Within HSE06 hybrid DFT, La-site Bi (Bi_La) in cubic La₂O₃ [Ia-3] (at the 8a Wyckoff position with 6 O nearest neighbours, average distance 2.45 Å) is found to have a Bi–O nearest-neighbour bond length for charge +2 of 2.15 angstrom, an off-center displacement of Bi (charge state +2) of 0.00 angstrom, a Bi–O nearest-neighbour bond length for charge 0 of 2.40 angstrom, an off-center displacement of Bi (charge state 0) of 0.01 angstrom, a Bi–O nearest-neighbour bond length for charge -2 of 2.36 angstrom and an off-center displacement of Bi (charge state -2) of 0.86 angstrom. Bi on Zr's site in ZrO2 [Pca21] was studied in DD-RSH-CAM, where its Bi–O nearest-neighbour bond length for charge +1 equals 2.04 angstrom, its off-center displacement of Bi (charge state +1) equals 0.06 angstrom, its Bi–O nearest-neighbour bond length for charge -1 equals 2.19 angstrom and its off-center displacement of Bi (charge state -1) equals 0.10 angstrom. Ti-site Bi (Bi_Ti) in anatase TiO₂ [I4₁/amd] was studied in DD-RSH-CAM, where its Bi–O nearest-neighbour bond length for charge +1 equals 2.03 angstrom, its off-center displacement of Bi (charge state +1) equals 0.00 angstrom, its Bi–O nearest-neighbour bond length for charge -1 equals 2.18 angstrom and its off-center displacement of Bi (charge state -1) equals 0.00 angstrom. Hf-site Bi (Bi_Hf) in hafnon (HfSiO₄) was studied in DD-RSH-CAM, where its Bi–O nearest-neighbour bond length for charge +1 equals 2.11 angstrom, its off-center displacement of Bi (charge state +1) equals 0.00 angstrom, its Bi–O nearest-neighbour bond length for charge 0 equals 2.20 angstrom, its off-center displacement of Bi (charge state 0) equals 0.00 angstrom, its Bi–O nearest-neighbour bond length for charge -1 equals 2.27 angstrom and its off-center displacement of Bi (charge state -1) equals 0.00 angstrom.